- Si dangling bond (backed by three N) with added Cl near the interface of SiO2 on Si3N4, distance from interface 1 into the amorphous Si3N4: 6.8 Å: r2SCAN (remark: one site in one model; shallow levels aren't counted; a lower structure may be missing) stable charge state across the a-Si3N4 band gap 0.00 e